Computed values

Nb2MoAu2 [I4/mmm] was studied in r²SCAN, where its C33 equals 284.4 GPa, its C44 equals 67.10 GPa, its Hill-averaged Poisson ratio equals 0.346, its polycrystalline longitudinal sound velocity equals 4.770 km s⁻¹, its transverse elastic wave velocity in the polycrystal equals 2.316 km s⁻¹ and its Debye temperature from elastic constants equals 300.5 K. Ga3AlTeSe3 [P3m1] (+1.5% biaxial strain in the (0001) plane, other dimensions held) was studied in HSE06+D3, where its calculated E_gap equals 1.1 eV. tetragonal intermetallic FeNiCu2 [I-4m2] was studied in PBEsol+SOC, where its calculated E_gap equals 0.0 eV. Within SevenNet-0 (machine-learned potential), orthorhombic intermetallic MoCu3RuNi3 [Aem2] is found to have a transverse elastic wave velocity in the polycrystal of 2.288 km s⁻¹ and a Debye temperature from elastic constants of 333.3 K. orthorhombic intermetallic Zr6TiV3Ag2 [Cmcm] was studied in r²SCAN (remark: not the ground state; doubtful), where its calculated E_gap equals 0.0 eV. Eu4Sb2O [I4/mmm] (+1.6% biaxial strain in the (001) plane) was studied in SevenNet-l3i5 (machine-learned potential), where its mean atomic volume equals 29 Å3/atom. Within PBEsol+D3(BJ), trigonal calcium aluminum telluride (Ca2Al2Te5) [P-3m1] is found to have a formation energy per atom of -0.9 eV atom⁻¹. rhombohedral lutetium bismuth oxide (LuBiO2) [R-3m] was studied in HSE06 (remark: doubtful: it includes the strain energy of another functional's geometry), where its formation energy per atom equals -2.5 eV atom⁻¹.